Calculated properties

Within Boltzmann equation in PET-MAD, on a structure that the potential relaxed and DFT didn't, tetragonal LiAl2AsSe2 [I-4m2, #119] (temperature: 300) is found to have an orientationally averaged κph at T = 300 K from the BTE with MLIP force constants of 23.22 W m-1 K-1, a MLIP-BTE lattice thermal conductivity κL in the best-conducting direction at 300 K of 30.55 W m-1 K-1, a lattice thermal conductivity along the least conductive direction at 300 K (BTE, machine-learned potential) of 8.55 W m-1 K-1, a MLIP-based Boltzmann-transport lattice thermal conductivity anisotropy (highest/lowest direction) at 300 K of 3.57, a direction-averaged LTC in the isotopically pure limit at 300 K (MLP-based phonon BTE) of 26.38 W m-1 K-1 and an average phonon linewidth as a percentage of frequency at 300 K from a BTE calculation with a machine learning potential (MLP) of 0.50 %.